DFT results

Within r2SCAN, ZnMnCr4Se8 in F-43m is found to have a rms displacement along one axis at 298 K (Zn) of 0.098 Å, a rms displacement along one axis at 298 K (Mn) of 0.094 Å, a rms displacement along one axis at 298 K (Cr) of 0.081 Å and a rms displacement along one axis at 298 K (Se) of 0.085 Å.
Within r2SCAN+rVV10, NaSnP in P63mc is found to have a mean on site force constant (Na) of 26 N/m, a mean on site force constant (Sn) of 129 N/m and a mean on site force constant (P) of 130 N/m.
Within r2SCAN, La3Pd4Zn4 intermetallic in Immm is found to have a rms displacement along one axis at 0 K (La) of 0.040 Å, a rms displacement along one axis at 0 K (Pd) of 0.044 Å and a rms displacement along one axis at 0 K (Zn) of 0.050 Å.
Within r2SCAN, the tantalum germanide Ta5Ge3 in I4/mcm (temperature: 300 K) is found to have a median free path (heat carriers) of 65 nm, a median speed (heat carriers) of 2.7 km/s and a median lifetime (heat carriers) of 26 ps.
NaOH·H2O in Pbca was studied in r2SCAN+rVV10, where its mean phonon frequency (Na) equals 191 cm-1, its mean phonon frequency (O) equals 353 cm-1 and its mean phonon frequency (H) equals 1655 cm-1.
Within r2SCAN, the zirconium aluminum carbide Zr3AlC in Cmcm is found to have a plasma energy (a) of 5.3 eV, a plasma energy (b) of 2.3 eV and a plasma energy (c) of 3.0 eV.
Within r2SCAN, tin(II) chloride phosphate (Sn2(PO4)Cl) in Ama2 is found to have a powder d of 1.14 pm/V, a largest d with pump and harmonic polarised alike of 1.65 pm/V and a Miller ratio of 0.038 pm/V.
Within r2SCAN + SOC, Ca3 S1 Te2 in P-3m1 is found to have a undoped Seebeck coefficient (900 K) of -257 μV/K.
the calcium hafnium zirconium nitride Ca3HfZr2N6 in C2/m (temperature: 600 K) was studied in r2SCAN, where its frequency below which heat is carried in 100 nm grains (50%) equals 162 cm-1 and its frequency below which heat is carried in 100 nm grains (90%) equals 369 cm-1.
Within r2SCAN+rVV10, the potassium bismuth telluride K3BiTe3 in P2_13 is found to have a mean phonon frequency (K) of 106 cm-1, a mean phonon frequency (Bi) of 76 cm-1 and a mean phonon frequency (Te) of 78 cm-1.
Within r2SCAN and r2SCAN+rVV10, actinium bromide (AcBr3) in P6_3/m is found to have a highest polar longitudinal frequency of 164 cm-1.
Co10Ge3O16 in R-3m was studied in r2SCAN+U, where its mean on site force constant (Co) equals 180 N/m, its mean on site force constant (Ge) equals 490 N/m and its mean on site force constant (O) equals 209 N/m.